Calculated properties

| Formula | System | Method | Remark | σ(E_f) over sites, q = +1 [eV] |
|---|---|---|---|---|
| an O vacancy holding one H in amorphous In-Ti oxide (In:Ti = 5:1) | Fermi level at the conduction band minimum, against ½O2 and ½H2 | HSE06 (relaxed in HSE06) | a learned potential made the glass; not checked against measurements; single trapped electrons weren't searched, and may be lower in hybrids | 0.33 |